HSE12s gives the Sb_Bi defect in BiAg5Mg4 [P4/mmm] (sublattice concentration 1/4) (remark: doubtful) a density of states within about 0.4 eV of the Fermi level of 0.228 states/eV per atom.
MS-PBEl predicts that the Ga_B defect (9-fold site) in NbZrB2 [C2] (sublattice concentration 1/14) has a density of states within about 0.4 eV of the Fermi level of 0.395 states/eV per atom.
r2SCAN+D3(BJ)-ATM predicts that CuHf5Sb3 [P63/mcm] has a density of states within about 0.4 eV of the Fermi level of 0.505 states/eV per atom.
r2SCAN+SOC predicts that Al2InIr3 [P4/mmm] has a density of states within about 0.4 eV of the Fermi level of 0.241 states/eV per atom.
LDA predicts that delta′-NbN [P63/mmc] has a density of states within about 0.4 eV of the Fermi level of 0.222 states/eV per atom.
HSE06 predicts that the Sb_Te defect (site 1 of 4) in MoTaSe2Te2 [P3m1] (sublattice concentration 1/12) has a density of states within about 0.4 eV of the Fermi level of 0.310 states/eV per atom and a spin polarisation near the Fermi level of -25.85 %.
GAM predicts that the Va_Mg^{0} defect (4-fold site) in Ag4YMg6 [P-6m2] (33-atom supercell) has a density of states within about 0.4 eV of the Fermi level of 0.447 states/eV per atom.
MS-PBEl gives Li2IrSi3 [P63/mmc] a density of states within about 0.4 eV of the Fermi level of 0.275 states/eV per atom.
WC gives Ti3Si [Cmcm] a density of states within about 0.4 eV of the Fermi level of 1.025 states/eV per atom.
WC gives Cu4LaP3 [P4/mmm] a density of states within about 0.4 eV of the Fermi level of 0.349 states/eV per atom.
PBEsol gives Cu4Pd3 [R-3] (remark: doubtful: the average over energy may be far from the value at the Fermi level itself, and can even change the other way) a density of states within about 0.4 eV of the Fermi level of 0.640 states/eV per atom.
optB86b-vdW gives a neutral Au vacancy in Au2Cu2Sn [P4/mbm] (30-atom cell) a density of states within about 0.4 eV of the Fermi level of 0.286 states/eV per atom.